Formula, Symmetry, System, Functional, Remark, Result
Au2CaO4, I41/a, -, r²SCAN, -, net magnetization 0.00 μB per atom
Be2LiNOF6, P3121, -, r²SCAN+D3, -, V/N 12.0 Å^3/atom
Ba6Sr3Pb3Cu6Sn6Sb2S32, R3, temperature: 300, Boltzmann equation in r²SCAN, -, "BTE-calculated mean phonon thermal conductivity κph at 300 K using the r²SCAN functional 0.41 W m-1 K-1; lattice contribution to the thermal conductivity along the least conducting axis at 300 K, calculated by solving the BTE with the r²SCAN functional 0.39 W m-1 K-1; r2SCAN Boltzmann-transport lattice thermal conductivity anisotropy (highest/lowest direction) at 300 K 1.16; average frequency-normalised phonon broadening at 300 K at the r2SCAN level 5.7 %; proportion of the phonon thermal conductivity due to interband tunnelling at 300 K in r2SCAN 55 %"
Ga2Se5(110), I4/m, -, r²SCAN, may be polar, specific surface energy 0.48 J/m^2